With ωB97X-D3(BJ), we obtain for the transition state of the gas-phase protolysis Pt(MeCp)(CH3)(OH)2 + H2O → Pt(MeCp)(OH)3 + CH4 (singlet reaction channel) a Pt-C distance (breaking bond) of 2.29 Å, a Mayer bond order of the breaking Pt–C bond of 0.48, a H-O distance (breaking bond) of 1.32 Å, a Mayer bond order of the breaking H–O bond of 0.41, an interatomic distance R(Pt-O) of the incipient bond of 2.10 Å and a forming-bond Pt-O Mayer BO of 0.56.

With ωB97X-D3(BJ), we obtain for the transition structure for formation of PtH(CH$_{2}$CHCH$_{2}$) and GeH$_{3}$CH$_{2}$CHCH$_{2}$ via gas-phase ligand exchange of Pt(CH$_{2}$CHCH$_{2}$)$_{2}$ with GeH$_{4}$ (step 2 of 2 along the singlet reaction coordinate) a Pt–C separation for the bond that undergoes scission in the reaction of 2.21 Å, a Mayer bond index of the Pt-C bond that the reaction cleaves of 1.00, a Ge–H separation for the bond that undergoes scission in the reaction of 2.99 Å, a Mayer bond index of the Ge-H bond that the reaction cleaves of 0.03, a Pt–H separation for the bond created by the reaction of 1.60 Å and a Mayer bond order (MBO) of the Pt–H bond created during the reaction of 0.85.

With ωB97X-D3(BJ), we obtain for the gas-phase PtH(CH$_{3}$)(CO)$_{2}$···AlH$_{3}$ adduct formed prior to ligand exchange to PtH$_{2}$(CO)$_{2}$ and AlH$_{2}$(CH$_{3}$) (singlet state) a Pt–C separation for the bond that undergoes scission in the reaction of 2.08 Å, a Mayer bond index of the Pt-C bond that the reaction cleaves of 0.84, an Al–H separation for the bond that undergoes scission in the reaction of 1.60 Å, a Mayer bond index of the Al-H bond that the reaction cleaves of 0.90, a Pt–H separation for the bond created by the reaction of 3.11 Å and a Mayer bond order (MBO) of the Pt–H bond created during the reaction of 0.04.

Calculations on the reactant complex of the gas-phase ligand exchange Pt(CH3)2(cod) + Al(CH3)2Cl → Pt(CH3)(cod)Cl + Al(CH3)3 (singlet; cod: 1,5-cyclooctadiene) with ωB97X-D3(BJ) yield a Pt–C separation for the bond that undergoes scission in the reaction of 2.05 Å, a Mayer bond index of the Pt-C bond that the reaction cleaves of 0.98, an Al–Cl separation for the bond that undergoes scission in the reaction of 2.18 Å, a Mayer bond index of the Al-Cl bond that the reaction cleaves of 0.93, a Pt–Cl separation for the bond created by the reaction of 3.66 Å and a Mayer bond order (MBO) of the Pt–Cl bond created during the reaction of 0.03.

Calculations on the gas-phase protolysis Pt(MeCp)(CH3)(NH2)2 + NH3 → Pt(MeCp)(NH2)3 + CH4 with ωB97X-D3(BJ) yield a first reactant's reacting Pt–C bond length of 2.04 Å, a first-reactant Mayer bond order for the Pt–C bond that undergoes reaction of 0.93, a q(Pt) (Hirshfeld, reactant 1) of 0.56 e, a length of the hydrogen–nitrogen bond that reacts in the second reactant of 1.01 Å and a MBO of the reacting H–N bond in reactant 2 of 1.00.

Calculations on the gas-phase protolysis PtH2(MeCp)(CH3) + H2 → PtH3(MeCp) + CH4 with ωB97X-D3(BJ) yield a first reactant's reacting Pt–C bond length of 2.06 Å, a first-reactant Mayer bond order for the Pt–C bond that undergoes reaction of 0.91, a q(Pt) (Hirshfeld, reactant 1) of 0.34 e, a H–H distance of the second reactant's reacting bond of 0.76 Å and a Mayer bond order for the H-H bond of the second reactant that undergoes reaction of 1.00.

With ωB97X-D3(BJ), we obtain for the gas-phase ligand exchange Pt(MeCp)(CH3)3 + Al(C2H5)3 → Pt(C2H5)(MeCp)(CH3)2 + Al(C2H5)2(CH3) a length of the newly formed Pt–C bond in the first product of 2.05 Å, a Mayer bond index for the Pt-C bond formed in the first product of 0.92, a q$_{Hirshfeld}$(Pt) in product 1 of 0.49 e, an interatomic distance R(Al-C) of the newly created bond in the second product of 1.96 Å, a BO_Mayer(Al–C) of the new bond in product 2 of 1.08 and a Hirshfeld charge on Al in the second product of 0.58 e.

Calculations on the transition state of the gas-phase ligand exchange PtH(MeCp)(CH3)2 + AlH3 → PtH2(MeCp)(CH3) + AlH2(CH3) (step 1 of 2 along the singlet reaction coordinate) with ωB97X-D3(BJ) yield a Pt–C separation for the bond that undergoes scission in the reaction of 2.12 Å, a Mayer bond index of the Pt-C bond that the reaction cleaves of 0.73, an Al–H separation for the bond that undergoes scission in the reaction of 1.60 Å, a Mayer bond index of the Al-H bond that the reaction cleaves of 0.79, a Pt–H separation for the bond created by the reaction of 2.38 Å and a Mayer bond order (MBO) of the Pt–H bond created during the reaction of 0.11.

Calculations on the transition state of the gas-phase protolysis Pt(CH3)3Cp + HI → Pt(CH3)2CpI + CH4 (step 1 of 2 along the singlet reaction coordinate) with ωB97X-D3(BJ) yield a Pt–C separation for the bond that undergoes scission in the reaction of 2.23 Å, a Mayer bond index of the Pt-C bond that the reaction cleaves of 0.61, a H–I separation for the bond that undergoes scission in the reaction of 2.16 Å, a Mayer bond index of the H-I bond that the reaction cleaves of 0.46, a Pt–I separation for the bond created by the reaction of 3.67 Å and a Mayer bond order (MBO) of the Pt–I bond created during the reaction of 0.09.